Within transition-state theory on HSE06-D3(BJ)//r²SCAN+rVV10, dimethylbis(methylcyclopentadienyl)hafnium adsorbed on a full inhibitor layer of bis(dimethylamino)dimethylsilane (bound by SiMe2(NMe2)2 + H* → SiC4H12N* + C2H7N; 2.1 per nm²) on amorphous SiO2 surface bearing 4.1 OH groups per nm² (1.45 nm² cell, gas at 10 Pa) (remark: not checked against measurements; one patch of a glass that a learned potential made; the slab has a lower form; with estimated vibrations) is found to have a log10 θeq of the intact molecule at 250 °C, neglecting reactions of -6.1.
Within transition-state theory on rev-vdW-DF2//r²SCAN+rVV10, (benzene)(1,3-cyclohexadiene)ruthenium adsorbed on amorphous Al2O3 surface bearing 7.2 OH groups per nm² (1.11 nm² cell, gas at 10 Pa) (remark: not checked against measurements; includes a surface proton's move; one patch of a glass that a learned potential made; the slab has a lower form) is found to have a log10 θeq of the intact molecule at 250 °C, neglecting reactions of -6.7.
HfCl4 adsorbed on a full inhibitor layer of CF3COOH (bound by CF3COOH → C2OF3* + O* + ½ H2; 3.4 per nm²), less one molecule per cell, on bare W(110) (1.48 nm² cell, gas at 10 Pa) was studied in transition-state theory on optB88-vdW//r²SCAN+rVV10 (remark: not checked against measurements; with estimated vibrations), where its log10 θeq of the intact molecule at 250 °C, neglecting reactions equals -2.9.
H2 adsorbed on a full inhibitor layer of acetylacetone (enol) (bound by Hacac + NH2* → C5H7O2* + NH3; 3.4 per nm²) on amorphous Si3N4 with 4.3 NH2 and 4.3 NH per nm² (1.16 nm² cell, gas at 10 Pa) was studied in transition-state theory on r²SCAN+rVV10 (remark: this method missed its lab check on layers' densities and losses; one patch of a glass that a learned potential made; the slab has a lower form), where its log10 θeq of the intact molecule at 250 °C, neglecting reactions equals -7.8.
Within transition-state theory on optB88-vdW//r²SCAN+rVV10, RuO4 adsorbed on a full inhibitor layer of benzotriazole (bound by benzotriazole → C6H5N3*; 1.9 per nm²), less one molecule per cell, on bare Ru(0001) (1.57 nm² cell, gas at 10 Pa) (remark: not checked against measurements; its electronic state is in doubt; with estimated vibrations) is found to have a log10 θeq of the intact molecule at 250 °C, neglecting reactions of 0.0.